DFT results

r2SCAN+rVV10 with HSE06 band edges gives phosphorene monolayer on a V(100) electrode (remark: the sheet didn't stay whole; this method failed a lab check: a barrier's change between two contacts, against spectra) an n-SBH of 1.22 eV and a p-SBH of 0.298 eV. r2SCAN+rVV10 with HSE06 band edges predicts that R-3m B6As(10-11) on F-43m YNiBi(110) has a valence-band offset (B6As minus YNiBi) of -2.45 eV and a conduction-band offset (B6As minus YNiBi) of 0.725 eV.